rhombohedral ScCrO3 (11-20) surface (R3c), on: cation / r²SCAN (remark: with the H2O split) / adsorption energy of H2O on a metal or metalloid ion: -2.16 eV / adsorption energy of H2O on a metal or metalloid ion less that of NH3: -0.73 eV
rhombohedral LaAgO2 (01-12) surface (R-3m) / r²SCAN / adsorption energy of H2O on a metal or metalloid ion: -0.71 eV / adsorption energy of NH3 on a metal or metalloid ion: -0.65 eV / adsorption energy of H2O on a metal or metalloid ion less that of NH3: -0.05 eV
monoclinic HfV2O6 (001) surface (C2/m), on: cation, u: V 1.1 / r²SCAN+U with 1.1 eV on V (remark: with the H2O split) / adsorption energy of H2O on a metal or metalloid ion: -0.70 eV / adsorption energy of H2O on a metal or metalloid ion less that of NH3: 0.37 eV
triclinic Li2NiW2O8 (-111) surface (P-1) / r²SCAN+U / adsorption energy of H2O on a metal or metalloid ion: -0.94 eV / adsorption energy of NH3 on a metal or metalloid ion: -0.89 eV / adsorption energy of H2O on a metal or metalloid ion less that of NH3: -0.05 eV
orthorhombic La3VO6 (110) surface (Cmc21) / r²SCAN+U (remark: with the H2O split) / adsorption energy of H2O on a metal or metalloid ion: -1.48 eV / adsorption energy of CO on a metal or metalloid ion less that of H2O: 1.20 eV
fergusonite DyNbO4 (010) surface / r²SCAN / adsorption energy of H2O on a metal or metalloid ion: -1.02 eV / adsorption energy of NH3 on a metal or metalloid ion: -1.03 eV / adsorption energy of H2O on a metal or metalloid ion less that of NH3: 0.02 eV
srilankite ZrTi2O6 (110) surface, on: cation / r²SCAN (remark: with the H2O split) / adsorption energy of H2O on a metal or metalloid ion: -1.61 eV / adsorption energy of CO on a metal or metalloid ion less that of H2O: 1.01 eV
CoMn(PO4)2 (P21/m), (10-1) surface / r²SCAN+U / adsorption energy of H2O on a metal or metalloid ion: -1.42 eV / adsorption energy of NH3 on a metal or metalloid ion: -1.63 eV / adsorption energy of H2O on a metal or metalloid ion less that of NH3: 0.21 eV
rhombohedral ScCr(BO3)2 (10-14) surface (R-3) / r²SCAN+U / adsorption energy of H2O on a metal or metalloid ion: -1.44 eV / adsorption energy of CO on a metal or metalloid ion: -0.83 eV / adsorption energy of CO on a metal or metalloid ion less that of H2O: 0.61 eV
Sr2Ir3O8 (C2/m), (100) surface / r²SCAN / adsorption energy of H2O on a metal or metalloid ion: -0.98 eV / adsorption energy of NH3 on a metal or metalloid ion: -0.94 eV / adsorption energy of H2O on a metal or metalloid ion less that of NH3: -0.04 eV
monoclinic HfZr2SnO8 (11-1) surface (P2) / r²SCAN (remark: with the H2O split) / adsorption energy of H2O on a metal or metalloid ion: -2.01 eV / adsorption energy of H2O on a metal or metalloid ion less that of NH3: -0.07 eV
Mn2V3O8 (Pca21), (100) surface, on: cation / r²SCAN+U / adsorption energy of H2O on a metal or metalloid ion: -0.74 eV / adsorption energy of NH3 on a metal or metalloid ion: -0.97 eV / adsorption energy of H2O on a metal or metalloid ion less that of NH3: 0.23 eV
CuTaO3 (C2/m), (110) surface / r²SCAN / adsorption energy of H2O on a metal or metalloid ion: -0.81 eV / adsorption energy of NH3 on a metal or metalloid ion: -1.11 eV / adsorption energy of H2O on a metal or metalloid ion less that of NH3: 0.29 eV
NiSiO3 (C2/c), (110) surface / r²SCAN+U (remark: with the H2O split) / adsorption energy of H2O on a metal or metalloid ion: -1.64 eV / adsorption energy of H2O on a metal or metalloid ion less that of NH3: -0.38 eV
spiroffite-type Co2Te3O8 (111) surface / r²SCAN / adsorption energy of H2O on a metal or metalloid ion: -0.86 eV / adsorption energy of CO on a metal or metalloid ion: -0.85 eV / adsorption energy of CO on a metal or metalloid ion less that of H2O: 0.01 eV
orthorhombic MnVO4 (001) surface (Imma) / r²SCAN+U / adsorption energy of H2O on a metal or metalloid ion: -0.74 eV / adsorption energy of NH3 on a metal or metalloid ion: -0.93 eV / adsorption energy of H2O on a metal or metalloid ion less that of NH3: 0.19 eV